DFT results

We ran r2SCAN+rVV10 on a metal-ferroelectric-metal stack of (001)-oriented P4mm PbZr0.5Ti0.5O3 and Ag(001) electrodes at zero bias (17 cation planes thick, ending in PbO, ordered alloy, fcc Ag strained to fit the film, single domain, planes counted from the interface that the polarization points away from) (remark: not checked against measurements; an interface reacted) and found that its electronic density of states D(EF) in cation layer 13 is 0.00010 per eV per cation, its electronic density of states D(EF) in cation layer 14 is 0.00087 per eV per cation, its electronic density of states D(EF) in cation layer 15 is 0.0036 per eV per cation, its electronic density of states D(EF) in cation layer 16 is 0.021 per eV per cation and its electronic density of states D(EF) in cation layer 17 is 0.16 per eV per cation.

We ran B2GP-PLYP-D3(BJ)//ωB97X-D3(BJ) on the gas-phase EI fragmentation CoCl2(OH) + e⁻ → [CoCl(OH)]⁺ + Cl + 2e⁻ (remark: not checked against measurements) and found that its 0 K thermochemical threshold energy is 11.85 eV.

We ran LAK on r2SCAN geometries on a Ga atom (bonded to 5 O; 3.66 Å from the defect) at interstitial H (charge +1; as a hydroxyl; nearest metals Zn at 2.2 Å, In at 2.6 Å, Ga at 2.7 Å, In at 2.8 Å and Ga at 2.9 Å) in amorphous InGaZnO4 (remark: such values missed their lab check; a learned potential made the glass) and found that its gallium-71 quadrupolar coupling C_Q is 18.5 MHz.

When the reaction [C5H7O2]* + Mo(PhEt)2 → [C5H7O2]Mo(PhEt)* + PhEt (Mo(PhEt)2 = bis(ethylbenzene)molybdenum) at a full inhibitor layer of acetylacetone (enol) (bound by Hacac + OH* → C5H7O2* + H2O; 3.6 per nm²) on amorphous Al2O3 with 7.2 OH per nm² (1.11 nm² cell) is calculated with r2SCAN+rVV10 (remark: not checked against measurements; one patch of a glass that a learned potential made; the slab has a lower form), the ΔE, separated reactants → separated products is 1.40 eV.

We ran r2SCAN+rVV10 on Zr(NEtMe)4 adsorbed on a free monolayer of WSe2 (coverage 0.66 per nm², intact) and found that its Q_Bader(adsorbate), net is 0.00 e and its adsorbate-induced shift of the vacuum level is -0.17 eV.

We ran binary-encounter-Bethe (BEB) theory on Hartree-Fock orbitals with an ωB97M-V threshold on gaseous SiF2(NH2)2 (name: diaminodifluorosilane) (remark: not checked against measurements) and found that its electron-impact TICS at 100 eV is 8.96 Å², its electron-impact TICS at 200 eV is 7.72 Å², its electron-impact TICS at 500 eV is 4.84 Å² and its electron-impact TICS at 1000 eV is 3.01 Å².

When a C atom (in C2H5; bonded to 3 H and C) of reacted ZnEt2 (split into C2H5Zn (on Ge) and C2H5 (on Ge)) on clean Ge(100)-p(2×2) with buckled dimers (coverage 0.78 per nm²) is calculated with HSE06 ΔSCF on r2SCAN+rVV10 geometries (remark: its lab check passed, but had no case like this; other products may be lower), the C 1s core-electron binding energy (CEBE) from the adsorbate-free substrate's vacuum level on a scale anchored to one measured line is 289.46 eV.

When a Se atom (bonded to 3 Ru of the surface) of reacted H2Se (split into Se (on Ru) and 2 × H (on Ru)) on clean (0001) surface of ruthenium (coverage 0.99 per nm²) is calculated with RPBE ΔSCF on r2SCAN+rVV10 geometries (remark: not checked against measurements; other products may be lower), the ΔEB(Se 3d5/2) relative to Se bound to 2 H in H2Se(g), with the adsorbate-free work function φ added to the Fermi-referenced EB is -3.58 eV.

When a surface Ru atom (bonded to 2 H, 6 Al and 4 Ru; 0.1 Å above the adsorbate-free surface's top heavy atom; one of 3 alike) beside reacted trisilylamine (split into H4NSi3 (on Al and Ru) and 5 × H (on Ru)) on bare RuAl(110) (coverage 1.00 per nm²) is calculated with r2SCAN on r2SCAN+rVV10 geometries (remark: other products may be lower), the Bader charge on Ru in the ground state is -1.43 e and the Bader charge of Ru with the core hole (hole charge included) is -1.34 e.

When the R3m phase of InGaZnO4 with niobium impurities occupying 6.25% of the zinc lattice sites (7.7×10²⁰ per cm³) (crystal with Ga and Zn in separate layers, periodic array of neutral dopants, at the undoped r2SCAN lattice) is calculated with r2SCAN (remark: not checked against measurements), the average linear lattice strain if the cell were allowed to relax is 0.319 %, the Δc/c upon cell relaxation is 0.441 %, the linear strain transverse to c on releasing the cell constraint is 0.258 %, the dopant-induced linear strain normalized to dopant density is 4.16 Å3 and the calculated energy gap change attributable purely to doping-induced lattice strain is -0.040 eV.

We ran B2GP-PLYP-D3(BJ)//ωB97X-D3(BJ) on the gas-phase dissociation AlMe(iBu) → AlMe + iBu (remark: not checked against measurements) and found that its bond dissociation energy D_0 is 1.71 eV.

When an O atom (bonded to 3 In; 1.96 Å from the defect) at an O vacancy (charge +2; the missing O was bonded to 3 In; nearest metals In at 2.2 Å, In at 2.2 Å, In at 2.8 Å, In at 3.3 Å and In at 3.6 Å) in a-InZnO (In:Zn = 2:1) is calculated with HSE06 on r2SCAN geometries (remark: such values missed their lab check; a learned potential made the glass; includes a lasting rearrangement of the glass), the ¹⁷O quadrupole coupling constant (C_Q) is 6.05 MHz.

We ran HSE06 ΔSCF on a Si atom (bonded to 3 Si at 2.37 to 2.39 Å; 3.8 Å from the defect's centre; 0.3 Å into the Si from the Si/SiO2 interface at the channel's lower face) at interstitial H (charge -1; 2.3 Å into the amorphous SiO2 from the SiO2/HfO2 interface nearest the channel's lower face) in a stack of HfO2/SiO2 on Si(110) (remark: atoms' shifts narrowly missed their lab check; one small model of the interface; a bond of the stack has broken; the frozen core made Si's shifts 12% too large in test molecules) and found that its Si 2p CLS vs. the average BE inside defect-free Si is -1.36 eV.

When a surface O atom (bonded to 2 Hf, and to Mo of the adsorbate; 0.1 Å above the adsorbate-free surface's top heavy atom) beside reacted MoO2Cl2 (split into ClMoO2 (on Hf and O) and Cl (on Hf)) on bare monoclinic HfO2(001) (coverage 0.95 per nm²) is calculated with r2SCAN+rVV10 (remark: the surface is metastable, as it has a lower form; other products may be lower), the d_min(O–Hf) is 2.15 Å, the longest O–Hf bond length is 2.18 Å and the interatomic distance of the O-Mo bond (substrate to adsorbate) is 1.90 Å.

When dissociation of adsorbed SiF3 into SiF2* and F* on Si-terminated NbSi2(10-12) is calculated with rev-vdW-DF2 (remark: not checked against measurements), the energy change of the surface reaction, each species adsorbed on its own is 0.26 eV.

When an extra Ru atom in amorphous SiOₓ with x = 1.5 (mean over cells' lowest sites) is calculated with r2SCAN+rVV10 on r2SCAN geometries (remark: not checked against measurements; the glass is a bond-switching model), the transition level ε(+/0) measured from the VBM is 0.43 eV and the transition level ε(0/-) measured from the VBM is 2.51 eV.